{"compound": "wurtzite ZnO", "space_group": "P63mc", "system": "Ag on Zn's site next to F on O's site, charge +1, spin 1/2, about Cs symmetry, nucleus: O with 3 Zn at 1.94 to 1.99 Å and 1 Ag at 2.05 Å, 2.05 Å from the atom with the most spin, mean of 2 alike", "method": "r²SCAN on HSE06 geometries", "quadrupolar coupling constant χ of oxygen-17 [MHz]": -1.90, "local spin population from Voronoi analysis [electrons]": 0.136}
{"compound": "an interstitial O2 molecule in amorphous InGaZnO4 of low density (4.75 g/cm³)", "system": "at a site beside a void where it rests at charge 0 as a triplet O2 molecule, with O bonded to Zn at 2.42 Å, and O bonded to no metal, Fermi level at the conduction band minimum, against O2 gas", "method": "r2SCAN", "remark": "a learned potential made the glass; not checked against measurements, and a related check on crystals missed; without dispersion; one site in one model; in a larger cell the conduction band may take its electrons", "ΔE_f (charge -1) [eV]": -0.42}
{"compound": "Zr₂Al₂O₇ (amorphous)", "system": "reaction Zr-O + H2 → Zr-H + H-O of one molecule with one Zr-O bond, lowest found in a search over such bonds", "method": "PBE0-D3(BJ) on r²SCAN+rVV10 geometries", "remark": "barely checked against measurements; a learned potential made the glass; probably about 0.2 eV too low, to judge by coupled cluster on molecules; the search is unsure in glasses with a metal", "transition-state energy relative to the gas-phase molecule and pristine glass [eV]": 0.92}
{"compound": "4H-silicon carbide", "system": "B_{Si}-Va_{Si}, in its lowest form at each charge", "method": "DD-r²SCAN", "remark": "the spin is unsure; not checked against measurements", "algebraically smallest eigenvalue of P_ij, the elastic dipole tensor, in the -1 charge state with E_F at the valence-band edge (positive if the crystal expands) [eV]": -8.4, "P_2 (principal elastic dipole components ordered P_1 ≤ P_2 ≤ P_3, positive = expansive), q = -1, E_F = E_VBM [eV]": -2.0, "maximum eigenvalue of the elastic dipole tensor P_ij for q = -1 and E_F = E_VBM (positive = expansive) [eV]": -1.1}
{"compound": "otherwise clean Si(001)-2×1, with its top layer of Ge", "system": "reaction Ge2H5* → GeH2* + GeH3* (decomposition of an adsorbed fragment; the group's GeH3 moves to a surface Ge atom that is three or more bonds from its site, and its Ge atom bonds to a surface Ge atom that is bonded to its site) at the two atoms of one dimer (Ge-Ge2H5 and Ge-H), 2.36 nm² cell", "method": "transition-state theory on r²SCAN+rVV10", "remark": "this method missed its lab check on barriers; a lower path may exist; other bonds change too; the reference surface relaxed to a lower form", "common logarithm of the reaction rate constant over the barrier (s⁻¹) at T = 400 °C": -3.3, "common logarithm of the reaction rate constant over the barrier (s⁻¹) at T = 600 °C": 0.7}
{"compound": "Zr", "space_group": "P63/mmc", "system": "dissolved Zn", "method": "PBEsol on r²SCAN geometries", "remark": "the same calculation in r2SCAN missed its lab check on differences between solutes", "equilibrium activation enthalpy of vacancy-assisted diffusion, with its most stable site as the zero of energy [eV]": 3.03}
{"compound": "aqueous cleavage of the Ti-N bond of Ti(OH)3-NHTi(OH)3 (a cluster model of the oxidised surface of a nitride of Ti) by oxalic acid", "system": "3 further explicit waters, etchant at 1 mol/L, a path on which the metal first binds the new group", "method": "PBE0-D3(BJ)/SMD//B3LYP-D4", "remark": "this method missed its lab check; the metal has fewer neighbors than in many solids, so may react far more easily than its film; the metal may hold too few waters; ωB97M-V's barriers on metals are below measured ones; forms with a further bridge, which can be much lower, were left out", "Gibbs free energy barrier at 25 °C (largest rise from the reactants or any preceding minimum) [kJ/mol]": 31.3, "log10 k (Eyring, per bond, k in s⁻¹, 25 °C, 1 M etchant)": 7.3}
{"compound": "oxidation of the Si-Si bond in the SiGe cluster model Si(OH)₃-Si(GeH₃)₃ by aqueous H₂O₂", "system": "3 further explicit waters, etchant at 1 mol/L, multistep oxidation", "method": "r²SCAN-D4/SMD//B3LYP-D4", "remark": "this method missed its lab check; in ωB97M-V/SMD it lies below a neighboring minimum, so is no barrier from that side", "ΔG‡(TS1) vs. separated reactants (Si–O formation + H transfer, 25 °C) [kJ/mol]": 52.5}
{"compound": "carbon", "space_group": "Fd3̄m", "system": "N_{C}-Va_{C}, charge +1, C3v symmetry", "method": "RPBE at r²SCAN's lattice", "average distance between the defect N atom and 3 neighboring C atoms [Å]": 1.484}
{"compound": "hydroxylated bixbyite In₂O₃(111) (3.4 bridging OH nm⁻²)", "system": "reaction O-H* + (O)2InMe* → (O)3In* + CH4 (later ligand exchange; following O-H* + InMe3 → O-InMe2* + CH4 and then O-H* + O-InMe2* → (O)2InMe* + CH4; the grafted In is bonded to three O of the surface), 1.78 nm² cell", "method": "rev-vdW-DF2//r²SCAN+rVV10", "remark": "not checked against measurements; charge probably enters the slab's conduction band, so it's sensitive to the k-mesh and method; may be largely strain", "energy of desorption of the gaseous product [eV]": 0.19}
{"compound": "interstitial H near the Ge(001)/Al₂O₃ interface", "system": "6.8 Å into the Ge from interface 2, the lower (001) face of Ge against Al2O3, bonded to 2 Ge at charge +1, bonded to 1 Ge at charge -1", "method": "TASK", "remark": "one site in one model; a metastable level in HSE06; not converged with the cell's size; the same calculation in HSE06 missed its lab check", "ε(+1/0) − E_VBM, Ge [eV]": 0.37, "ε(0/-1) − E_VBM, Ge [eV]": 0.30}
{"compound": "HfO2", "space_group": "Pca21", "system": "Mg on Hf's site next to Si on Hf's site, charge -3, spin 1/2, about C1 symmetry, nucleus: O with 1 Si at 1.67 Å, 1 Mg at 2.11 Å and 1 Hf at 2.14 Å, 1.67 Å from the atom with the most spin", "method": "HSE06", "remark": "the electron may be partly the host's own", "¹⁷O A-tensor eigenvalue of smallest magnitude [MHz]": -32.5, "¹⁷O A-tensor eigenvalue of intermediate magnitude [MHz]": -33.4, "principal component of A(¹⁷O) with the largest absolute value [MHz]": -63.1, "core correction A_1c to the ¹⁷O Fermi-contact hyperfine coupling [MHz]": 7.22}
{"compound": "1T-PtSe₂-monolayer-supported Pd6 cluster", "system": "unreacted with the surface", "method": "rev-vdW-DF2", "remark": "the same calculation in r2SCAN+rVV10 missed its lab check; rests on an intact structure that is metastable against reacting with the surface", "energy of the heaped or upright form relative to the flat-lying form [eV]": 0.10}
{"compound": "amorphous In-Ga-Zn oxide (In:Ga:Zn = 3:2:1)", "system": "In atom (neighbours O at 2.12, 2.13, 2.15, 2.19, 2.36 and 2.53 Å; nearest metal In at 3.02 Å; 4.49 Å from the defect) at an O vacancy with one H 3.1 Å away (charge 0; as H on metal; the missing O was bonded to 2 In and 2 Ga; the metals nearest to the vacant site are Zn at 2.2 Å, In at 2.2 Å, In at 2.3 Å, In at 2.5 Å and Ga at 3.6 Å)", "method": "HSE06 on r²SCAN geometries", "remark": "not checked against measurements; a learned potential made the glass; it may ionize in a larger cell; this method's Ga and In couplings were 30 to 70% too small in two measured radicals; the isotropic part lacks core polarization; this form is never the stable one in HSE06", "Fermi contact term for ¹¹⁵In [MHz]": 152, "principal value of A(¹¹⁵In) with the smallest magnitude [MHz]": 150, "¹¹⁵In A-tensor principal value (middle by absolute value) [MHz]": 151, "largest-magnitude principal value of the ¹¹⁵In hyperfine tensor [MHz]": 155}
{"compound": "Mo adatom on single-layer 1T-HfSe₂", "method": "PBEsol", "remark": "the same calculation in r2SCAN+rVV10 missed its lab check on metal adatoms", "E_ads (vs. isolated atom, negative = bound) [eV]": -4.299}
{"compound": "amorphous In-Ga-Zn oxide (In:Ga:Zn = 10:1:1)", "system": "In atom (bonded to 5 O; 2.46 Å from the defect) at two interstitial H from a split H2 (charge 0; as one H on metal and a hydroxyl; the metals nearest to either H are In at 1.9 Å, In at 2.0 Å, In at 2.5 Å, In at 2.6 Å and In at 2.7 Å)", "method": "HSE06 on r²SCAN geometries", "remark": "such values missed their lab check, which had only other elements; a learned potential made the glass; the sign means little, as η is near 1", "¹¹⁵In NMR quadrupolar coupling parameter C_Q [MHz]": 207}